{"formula": "InAlN2", "sg": "Pmm2", "xc": "optB88-vdW", "theoretical band gap [eV]": 1.11, "measured": "Al0.5In0.5N (alloy, wurtzite, P63mc): optical gap 2.56 eV (film, sputtered on sapphire, degenerate n-type 10^20-10^21 cm-3, Burstein-Moss shifted)"}
{"formula": "W3Ir", "sg": "Pm-3n", "xc": "r²SCAN", "formation energy [eV per atom]": -0.01}
{"formula": "YAgAs", "sg": "P-6m2, #187", "xc": "LDA", "formation energy [eV per atom]": -0.77}
{"formula": "ordered RbMg0.5Hg0.5F3", "sg": "Fm-3m, #225", "xc": "PET-MAD-S 1.6 (machine-learned potential)", "volume [Å³ per atom]": 15.7}
{"formula": "Ta4Mo", "sg": "R-3m, #166", "case": "+2.25% uniaxial strain along [11-20]", "xc": "EAM (force field)", "lowest optical phonon at the zone centre (negative if imaginary) [cm⁻¹]": 111.4}
{"formula": "CaEuPdPtGe6", "sg": "Amm2, #38", "xc": "GGA-PBEsol", "bulk modulus [GPa]": 91}
{"formula": "AuSb2", "sg": "Pnnm, #58", "xc": "MS-B86bl", "density of states within about 0.4 eV of the Fermi level [states/eV per atom]": 0.408}
{"formula": "Ta2V3Cr", "sg": "R-3m", "xc": "HSE06", "formation energy [eV per atom]": -0.07}